Simulation summary

Compound & Symmetry & Functional & Largest spin moment on one atom [μB] \\
\hline
rhombohedral Y$_{2}$Mn$_{5}$Fe$_{6}$Co$_{6}$ & R-3m, rhombohedral & DFT-PBE & 1.960 \\